{"formula": "orthorhombic ZnRhNi2", "sg": "Cmmm", "xc": "r2SCAN meta-GGA", "3d-projected local density of states at the Fermi level per eV per nickel atom": 0.95, "4d-projected local density of states at the Fermi level per eV per rhodium atom": 1.18, "3d-projected local density of states at the Fermi level per eV per zinc atom": 0.013}
{"formula": "trigonal Au2ScRbSb2", "sg": "P-3m1", "xc": "r²SCAN+rVV10", "DOS at EF [per eV per atom]": 0.25}